A substrate-free layer, 2.34 nm thick, parallel to the (001) plane of tantalum monoarsenide (No. 109) (asymmetric slab of 16 atomic layers, Ta-terminated top surface, T = 300 K, transport along the lower-conductivity in-plane <100> direction) was studied in DFT (r2SCAN) (remark: not checked against measurements; a lower magnetic state may have been missed; the relaxation wasn't fully converged; magnetic here, unlike the bulk, perhaps spuriously), where its Sharvin conductance per unit width with E$_F$ shifted by -0.2 eV equals 8.32 G₀/nm, its Sharvin conductance per unit width with E$_F$ shifted by -0.1 eV equals 6.76 G₀/nm, its Sharvin conductance per unit width with E$_F$ shifted by +0.1 eV equals 4.68 G₀/nm and its Sharvin conductance per unit width with E$_F$ shifted by +0.2 eV equals 4.31 G₀/nm. A substrate-free layer, 0.22 nm thick, parallel to the (0001) plane of tantalum disilicide (No. 180) (1-atomic-layer slab, [11$\bar{2}$0] transport direction, 300 K) was studied in PBEsol on rescaled r²SCAN geometries (remark: not checked against measurements; the relaxation wasn't fully converged), where its Sharvin conductance per unit width with E$_F$ shifted by -0.2 eV equals 5.41 G₀/nm, its Sharvin conductance per unit width with E$_F$ shifted by -0.1 eV equals 6.45 G₀/nm, its Sharvin conductance per unit width with E$_F$ shifted by +0.1 eV equals 5.62 G₀/nm and its Sharvin conductance per unit width with E$_F$ shifted by +0.2 eV equals 4.73 G₀/nm. A substrate-free layer, 1.08 nm thick, parallel to the (001) plane of zirconium trialuminide (No. 139) (D0₂₃, 7 layers, double-sided Al termination with the cleavage plane 2.14 Å above the next Al/Zr layer, 300 K, conduction along [110]) was studied in RPBE on rescaled r²SCAN geometries (remark: not checked against measurements), where its Sharvin conductance per unit width with E$_F$ shifted by -0.2 eV equals 8.22 G₀/nm, its Sharvin conductance per unit width with E$_F$ shifted by -0.1 eV equals 8.42 G₀/nm, its Sharvin conductance per unit width with E$_F$ shifted by +0.1 eV equals 7.40 G₀/nm and its Sharvin conductance per unit width with E$_F$ shifted by +0.2 eV equals 7.47 G₀/nm. A substrate-free layer, 3.05 nm thick, parallel to the (10$\bar{1}$0) plane of tantalum mononitride (No. 187) (asymmetric slab of 24 atomic layers, Ta-terminated top surface, T = 300 K, transport along [0001]) was studied in PBEsol on rescaled r²SCAN geometries (remark: not checked against measurements), where its Sharvin conductance per unit width with E$_F$ shifted by -0.2 eV equals 11.4 G₀/nm, its Sharvin conductance per unit width with E$_F$ shifted by -0.1 eV equals 10.4 G₀/nm, its Sharvin conductance per unit width with E$_F$ shifted by +0.1 eV equals 6.21 G₀/nm and its Sharvin conductance per unit width with E$_F$ shifted by +0.2 eV equals 5.15 G₀/nm. A substrate-free layer, 0.64 nm thick, parallel to the (111) plane of triniobium aluminide (No. 223) (9 atomic layers, Al-terminated on both sides, T = 300 K, transport along [1$\bar{2}$1]) was studied in PBEsol on rescaled r²SCAN geometries (remark: not checked against measurements), where its ballistic conductance per unit width equals 3.61 G₀/nm, its ballistic conductance per unit area equals 0.442 ×10¹⁵ S/m², its specific ballistic conductance (G/A) divided by its bulk value equals 0.441 and its conductivity ratio σ/σ$_{bulk}$ assuming equal, constant relaxation times equals 0.342. A free-standing 0.78 nm thick (101) film of Ta2Si (I4/mcm) (12 atomic layers, both faces Ta-terminated and cut 0.34 Å above the next Si layer, 300 K, current along [1-1-1]) was studied in DFT (r2SCAN) (remark: not checked against measurements), where its Sharvin conductance per unit width with E$_F$ shifted by -0.2 eV equals 3.85 G₀/nm, its Sharvin conductance per unit width with E$_F$ shifted by -0.1 eV equals 4.03 G₀/nm, its Sharvin conductance per unit width with E$_F$ shifted by +0.1 eV equals 3.67 G₀/nm and its Sharvin conductance per unit width with E$_F$ shifted by +0.2 eV equals 3.78 G₀/nm. Within RPBE on rescaled r²SCAN geometries, a substrate-free layer, 3.02 nm thick, parallel to the (111) plane of AlSc (No. 221) (31 atomic layers, Al-terminated on both sides, T = 300 K, transport along [10$\bar{1}$]) (remark: not checked against measurements) is found to have a ballistic conductance per unit width of 9.76 G₀/nm, a ballistic conductance per unit area of 0.248 ×10¹⁵ S/m², a specific ballistic conductance (G/A) divided by its bulk value of 0.639 and a conductivity ratio σ/σ$_{bulk}$ assuming equal, constant relaxation times of 0.437. A substrate-free layer, 1.17 nm thick, parallel to the (110) plane of niobium metal (No. 229) (5 atomic planes, ordered array of 6.4 N adatoms per nm² on the upper surface, at 300 K, current flow in the [001] direction) was studied in RPBE on rescaled r²SCAN geometries (remark: not checked against measurements; functionals differ widely on its moments), where its Sharvin conductance per unit width with E$_F$ shifted by -0.2 eV equals 20.0 G₀/nm, its Sharvin conductance per unit width with E$_F$ shifted by -0.1 eV equals 20.3 G₀/nm, its Sharvin conductance per unit width with E$_F$ shifted by +0.1 eV equals 18.8 G₀/nm and its Sharvin conductance per unit width with E$_F$ shifted by +0.2 eV equals 17.9 G₀/nm. A substrate-free layer, 0.75 nm thick, parallel to the (101) plane of copper dialuminide (No. 140) (atomic layers: 12, termination: Al on Cu (both surfaces), as-cut outer layer spacing: 0.34 Å, adsorbate: Cl (ordered, top surface), coverage: 4.3 atoms/nm², temperature: 300 K, current direction: [010]) was studied in PBEsol on rescaled r²SCAN geometries (remark: not checked against measurements), where its Sharvin conductance per unit width with E$_F$ shifted by -0.2 eV equals 5.66 G₀/nm, its Sharvin conductance per unit width with E$_F$ shifted by -0.1 eV equals 5.78 G₀/nm, its Sharvin conductance per unit width with E$_F$ shifted by +0.1 eV equals 6.47 G₀/nm and its Sharvin conductance per unit width with E$_F$ shifted by +0.2 eV equals 5.72 G₀/nm. Within PBEsol + non-self-consistent spin-orbit coupling on rescaled r²SCAN geometries, a substrate-free layer, 0.64 nm thick, parallel to the (11$\bar{2}$0) plane of Al$_3$Ir (No. 194) (3-layer slab at 300 K, current in the [0001] direction) (remark: not checked against measurements) is found to have a ballistic conductance per unit width of 3.22 G₀/nm, a ballistic conductance per unit area of 0.390 ×10¹⁵ S/m², a specific ballistic conductance (G/A) divided by its bulk value of 1.03 and a conductivity ratio σ/σ$_{bulk}$ assuming equal, constant relaxation times of 0.820. A substrate-free layer, 3.96 nm thick, parallel to the (010) plane of zirconium disilicide (No. 63) (atomic layers: 26, termination: Si on Zr (both faces), unrelaxed first interlayer spacing: 2.14 Å, temperature: 300 K, current direction: [100]) was studied in PBEsol + non-self-consistent spin-orbit coupling on rescaled r²SCAN geometries (remark: not checked against measurements), where its ballistic conductance per unit width equals 16.5 G₀/nm, its ballistic conductance per unit area equals 0.325 ×10¹⁵ S/m², its specific ballistic conductance (G/A) divided by its bulk value equals 0.957 and its conductivity ratio σ/σ$_{bulk}$ assuming equal, constant relaxation times equals 0.776. A substrate-free layer, 0.79 nm thick, parallel to the (100) plane of platinum dialuminide (No. 225) (5 atomic layers, Al-terminated on both sides, T = 300 K, transport along [001]) was studied in RPBE on rescaled r²SCAN geometries (remark: not checked against measurements), where its ballistic conductance per unit width equals 8.80 G₀/nm, its ballistic conductance per unit area equals 0.856 ×10¹⁵ S/m², its specific ballistic conductance (G/A) divided by its bulk value equals 0.952 and its conductivity ratio σ/σ$_{bulk}$ assuming equal, constant relaxation times equals 0.837. Within PBEsol + non-self-consistent spin-orbit coupling on rescaled r²SCAN geometries, a substrate-free layer, 1.48 nm thick, parallel to the (11$\bar{2}$0) plane of Al$_3$Pd$_2$ (No. 164) (7-layer slab at 300 K, current in the [1$\bar{1}$00] direction) (remark: not checked against measurements) is found to have a ballistic conductance per unit width of 9.51 G₀/nm, a ballistic conductance per unit area of 0.500 ×10¹⁵ S/m², a specific ballistic conductance (G/A) divided by its bulk value of 0.883 and a conductivity ratio σ/σ$_{bulk}$ assuming equal, constant relaxation times of 0.548. Within RPBE on rescaled r²SCAN geometries, a free-standing 0.41 nm thick (11-20) film of Cu2Al3 (P-3m1) (2 atomic layers, 300 K, current along [0001]) (remark: not checked against measurements) is found to have a ballistic conductance per unit width of 3.59 G₀/nm, a ballistic conductance per unit area of 0.666 ×10¹⁵ S/m², a specific ballistic conductance (G/A) divided by its bulk value of 1.09 and a conductivity ratio σ/σ$_{bulk}$ assuming equal, constant relaxation times of 1.05. A substrate-free layer, 1.28 nm thick, parallel to the (0001) plane of tungsten monocarbide (No. 187) (thickness 9 atomic layers, two W-terminated surfaces, plus an ordered top-side H adlayer, areal density 6.8 at./nm², T = 300 K, I ∥ [1$\bar{1}$00]) was studied in DFT (r2SCAN) (remark: not checked against measurements), where its ballistic conductance per unit width equals 6.43 G₀/nm, its ballistic conductance per unit area equals 0.390 ×10¹⁵ S/m², its specific ballistic conductance (G/A) divided by its bulk value equals 1.48, its conductivity ratio σ/σ$_{bulk}$ assuming equal, constant relaxation times equals 1.24 and its ballistic conductance ratio G/G$_{clean}$ (same crystallographic direction) equals 0.990. A substrate-free layer, 5.05 nm thick, parallel to the (110) plane of rhodium aluminide (No. 221) (24-layer slab at 300 K, current in the [1$\bar{1}$0] direction) was studied in PBEsol on rescaled r²SCAN geometries (remark: not checked against measurements), where its ballistic conductance per unit width equals 24.7 G₀/nm, its ballistic conductance per unit area equals 0.379 ×10¹⁵ S/m², its specific ballistic conductance (G/A) divided by its bulk value equals 0.896 and its conductivity ratio σ/σ$_{bulk}$ assuming equal, constant relaxation times equals 0.774. Within DFT (r2SCAN), a free-standing 0.71 nm thick (111) film of Ag (Fm-3m) (3 atomic layers, with 6.9 O atoms/nm² adsorbed in an ordered layer on the top face, 300 K, current along [10-1]) (remark: not checked against measurements; magnetic here, unlike the bulk, perhaps spuriously) is found to have a ballistic conductance per unit width of 4.64 G₀/nm, a ballistic conductance per unit area of 0.505 ×10¹⁵ S/m², a specific ballistic conductance (G/A) divided by its bulk value of 0.557, a conductivity ratio σ/σ$_{bulk}$ assuming equal, constant relaxation times of 0.320, a G↑/(G↑ + G↓) in the ballistic limit (↑ = majority spin) of 54 % and a ballistic conductance ratio G/G$_{clean}$ (same crystallographic direction) of 0.528. A substrate-free layer, 0.39 nm thick, parallel to the (010) plane of AlCu$_3$ (No. 59) (3-layer slab with symmetric mixed Al/Cu termination, a shorter than b, T = 300 K, transport along [001]) was studied in DFT (r2SCAN) (remark: not checked against measurements), where its ballistic conductance per unit width equals 4.12 G₀/nm, its ballistic conductance per unit area equals 0.828 ×10¹⁵ S/m², its specific ballistic conductance (G/A) divided by its bulk value equals 0.878 and its conductivity ratio σ/σ$_{bulk}$ assuming equal, constant relaxation times equals 0.717. Within DFT (r2SCAN), a substrate-free layer, 1.14 nm thick, parallel to the (110) plane of tungsten silicide (No. 139) (5 atomic planes, ordered array of 5.6 O adatoms per nm² on the upper surface, at 300 K, current flow in the [1$\bar{1}$0] direction) (remark: not checked against measurements) is found to have a Sharvin conductance per unit width with E$_F$ shifted by -0.2 eV of 5.67 G₀/nm, a Sharvin conductance per unit width with E$_F$ shifted by -0.1 eV of 5.07 G₀/nm, a Sharvin conductance per unit width with E$_F$ shifted by +0.1 eV of 4.81 G₀/nm and a Sharvin conductance per unit width with E$_F$ shifted by +0.2 eV of 4.39 G₀/nm. Within RPBE on rescaled r²SCAN geometries, a free-standing 0.22 nm thick (100) film of TaC (Fm-3m) (1 atomic layer, 300 K, current along [011]) (remark: not checked against measurements) is found to have a ballistic conductance per unit width of 1.75 G₀/nm, a ballistic conductance per unit area of 0.603 ×10¹⁵ S/m², a specific ballistic conductance (G/A) divided by its bulk value of 0.570, a conductivity ratio σ/σ$_{bulk}$ assuming equal, constant relaxation times of 0.307 and a G↑/(G↑ + G↓) in the ballistic limit (↑ = majority spin) of 90 %. A substrate-free layer, 1.24 nm thick, parallel to the (111) plane of titanium disilicide (No. 70) (cell setting a shortest and c longest, 20 layers thick, Si termination top and bottom with the cut 0.28 Å above the next Si layer, ordered adsorbed O at 4.4 nm⁻² on the top side only, 300 K, current flowing along [10$\bar{1}$]) was studied in PBEsol on rescaled r²SCAN geometries (remark: not checked against measurements; partly reconstructed from the ideal cut), where its Sharvin conductance per unit width with E$_F$ shifted by -0.2 eV equals 6.76 G₀/nm, its Sharvin conductance per unit width with E$_F$ shifted by -0.1 eV equals 6.12 G₀/nm, its Sharvin conductance per unit width with E$_F$ shifted by +0.1 eV equals 5.13 G₀/nm and its Sharvin conductance per unit width with E$_F$ shifted by +0.2 eV equals 4.48 G₀/nm. Within RPBE on rescaled r²SCAN geometries, a substrate-free layer, 0.68 nm thick, parallel to the (100) plane of hafnium mononitride (No. 225) (3-layer slab at 300 K, current in the [011] direction) (remark: not checked against measurements) is found to have a Sharvin conductance per unit width with E$_F$ shifted by -0.2 eV of 6.65 G₀/nm, a Sharvin conductance per unit width with E$_F$ shifted by -0.1 eV of 7.28 G₀/nm, a Sharvin conductance per unit width with E$_F$ shifted by +0.1 eV of 9.19 G₀/nm and a Sharvin conductance per unit width with E$_F$ shifted by +0.2 eV of 9.30 G₀/nm. A free-standing 0.81 nm thick (112) film of Pt2Si (I4/mmm) (4 atomic layers, 300 K, current along [1-10]) was studied in PBEsol on rescaled r²SCAN geometries (remark: not checked against measurements), where its Sharvin conductance per unit width with E$_F$ shifted by -0.2 eV equals 6.13 G₀/nm, its Sharvin conductance per unit width with E$_F$ shifted by -0.1 eV equals 6.17 G₀/nm, its Sharvin conductance per unit width with E$_F$ shifted by +0.1 eV equals 5.85 G₀/nm and its Sharvin conductance per unit width with E$_F$ shifted by +0.2 eV equals 6.06 G₀/nm. A substrate-free layer, 1.1 nm thick, parallel to the (111) plane of osmium monosilicide (No. 221) (13 atomic layers, Si-terminated on both sides, T = 300 K, transport along [10$\bar{1}$]) was studied in PBEsol + non-self-consistent spin-orbit coupling on rescaled r²SCAN geometries (remark: not checked against measurements), where its ballistic conductance per unit width equals 7.64 G₀/nm, its ballistic conductance per unit area equals 0.537 ×10¹⁵ S/m², its specific ballistic conductance (G/A) divided by its bulk value equals 1.57 and its conductivity ratio σ/σ$_{bulk}$ assuming equal, constant relaxation times equals 1.07.